Ag substituting for one Ni atom 2.0 Å beneath the (111) surface of ferromagnetic Ni; rev-vdW-DF2; height of the silver atom over the uppermost atoms of the pristine surface: -1.94 Å; deviation of the silver atom from the regular lattice position: 0.06 Å; d_min(Ag–Ni): 2.52 Å; Bader effective charge of Ag: -0.13 e; change in slab magnetic moment: -1.0 μB; maximum host-atom displacement: 0.16 Å